According to DFT-r2SCAN, TlYZnS3 (space group Cmcm) has an electron band mass of 0.82 m_0.

According to DFT-HSE06, CsNaCeO3 (space group P21/m) has a calculated direct band gap of 4.20 eV, a calculated band gap including spin-orbit coupling of 4.04 eV and a calculated lowest direct bandgap including spin-orbit interaction of 4.08 eV.

At the DFT-r2SCAN level, triclinic Rb3In(IO3)6 (space group P-1, no. 2) shows a pressure coefficient of the band gap dE_g/dP of -31.4 meV/GPa, a calculated bandgap volume deformation potential αV of 0.90 eV, a calculated dE_g^dir/d ln V of -0.67 eV and a bulk modulus of elasticity of 28.5 GPa.

According to r²SCAN shifted to the HSE06 gap, trigonal YInTeO6 (space group P312, no. 149) has a refractive index at 589 nm (E ⊥ c) of 1.92 and an index of refraction along c at a wavelength of 589 nm of 1.87.